compound  space group  method  remark  largest atomic moment [μB]  magnetisation [T]  size of the spin polarisation at Fermi level [%]  lead of parallel spins over the best other order [meV per magnetic atom]
Cs₂Ti₉Pb₅Bi₆  Fmmm  r2SCAN+rVV10  the magnetic order is undecided  0.78  0.04  6  0.0